According to ωB97X-D3(BJ), gaseous OsF5 (name: osmium pentafluoride) has a shortest distance from the central osmium atom to a ligand fluorine atom of 1.810 Å, a maximum centre-to-ligand Os–F distance of 1.858 Å, a narrowest F–Os–F angle of 89 deg and a maximum F-Os-F angle of 165 deg. At the ωB97X-D3(BJ) level, gaseous OsF6⁺ (doublet, cation of: osmium hexafluoride) shows a shortest distance from the central osmium atom to a ligand fluorine atom of 1.769 Å, a maximum centre-to-ligand Os–F distance of 1.798 Å, a narrowest F–Os–F angle of 90 deg and a maximum F-Os-F angle of 180 deg.